DFT results

crystal  symmetry  case  method  remark  result
SnSCNF  Pnma, no. 62  neutral point defect V_S, 40-atom supercell, referenced to the pure elements  DFT-LDA  -  formation energy 1.62 eV
Cu7Pd3  C2/m, no. 12  -  r2SCAN meta-GGA  -  volume 12.6 Å³ per atom
Ru4VZr5  P4/mmm, no. 123  (110) surface plane, 9.1 Å thick film  N12  doubtful  work function 3.80 eV
sulvanite-type Cu3VTe4  P-43m  Ti substituting for V, 1 in 4  WC  doubtful: it includes the strain energy of another functional's geometry  substitution energy -0.89 eV
Hg2SnSiAs4  I-4  (100) surface, 6.0 Å film  DFT (PBEsol)  -  electron affinity 4.02 eV
AgCuCl8  C2, no. 5  -  DFT-LDA  -  calculated band gap 0.00 eV
SnZnRh4Sc2  R-3m, no. 166  point defect Al_Zn, site fraction 1/4  DFT (PBEsol)  -  density of states within about 0.4 eV of the Fermi level 0.417 states/eV per atom
BiMoO4  Pnc2, no. 30  neutral point defect Bi_Mo, 24-atom host supercell  r2SCAN+rVV10  -  density of states within about 0.4 eV of the Fermi level 0.174 states/eV per atom; spin polarisation near the Fermi level 54.38 %; net spin moment of the cell 0.938 μB; largest spin moment on one atom 0.216 μB
CaCuBN  P4/nmm  neutral Cu vacancy, 32-atom cell  MS1  -  density of states within about 0.4 eV of the Fermi level 0.273 states/eV per atom
V2W2CN3  Fmm2  O substituting for N (next to 4 V and 2 W), 1 in 9  DFT (PBEsol)  -  density of states within about 0.4 eV of the Fermi level 0.388 states/eV per atom
OsTl2NiO6  Fm-3m, no. 225  -  optB86b-vdW  not the ground state; doubtful: the moment doesn't fit the electron count, so bands are partly filled on this k-mesh  calculated gap between filled and empty levels 0.000 eV
Pt3Co8  C2/m, no. 12  -  DFT (PBEsol)  -  density of states within about 0.4 eV of the Fermi level 1.122 states/eV per atom; spin polarisation near the Fermi level -55.23 %; largest spin moment on one atom 1.758 μB